Simulation summary

| Crystal | Space group | Case | Theory | Remark | Result |
|---|---|---|---|---|---|
| NbPd2 | Immm | r2SCAN structure, axes a < b < c | PBEsol | - | a-axis ρ₀λ figure of merit in the constant-mean-free-path approximation 5.96 ×10⁻¹⁶ Ω m²; ρλ along the b axis at constant λ 7.92 ×10⁻¹⁶ Ω m²; ρ₀λ product along c (constant mean free path approximation) 15.9 ×10⁻¹⁶ Ω m²; product of bulk resistivity and electron mean free path ρ_0λ (constant λ, conductivity averaged over directions) 8.40 ×10⁻¹⁶ Ω m² |
| the reaction CHC* → C2* + H* on Mo(111) | - | - | r2SCAN+rVV10//rev-vdW-DF2 | the same calculation in rev-vdW-DF2 missed its lab check | transition-state energy relative to the adsorbed reactant 0.44 eV |
| atomic O adsorbed on Si0.5Ge0.5(100), with OH on each dimer's Si and H on its Ge, on alternate sides of the row | - | coverage 0.82 per nm² | r2SCAN+rVV10 | one random arrangement of the alloy; a bond of the surface opens | E_def,surf 1.13 eV; interaction energy between the deformed adsorbate and the deformed surface -7.87 eV; non-local van der Waals contribution to the adsorption energy -0.06 eV; adsorption ΔZPE 0.09 eV; highest harmonic ν̃ of the adsorbate 989 cm-1 |
| α-cristobalite SiO2(101) with 4.9 single silanols per nm² | - | reaction O-AlEt2* + NH2 → O-AlEt(CH2CH2)* + NH3 (hydrogen abstraction by a radical; following O-H* + AlEt3 → O-AlEt2* + C2H6; the grafted Al is bonded to one O and one OH of the surface), 1.63 nm² cell | HSE06-D3(BJ)//r2SCAN+rVV10 | - | calculated pre-reaction bandgap of the thin slab with surface states included 5.11 eV; energy of the slab's highest occupied state with respect to vacuum prior to reaction -6.53 eV; pre-reaction slab LUMO (vs. vacuum) -1.42 eV; calculated transition-state bandgap of the thin slab with surface states included 2.65 eV; calculated thin-slab band gap including surface states after the reaction and removal of any gaseous product 2.85 eV; post-reaction HOMO level of the slab relative to E_vac (any gaseous by-product removed) -4.29 eV |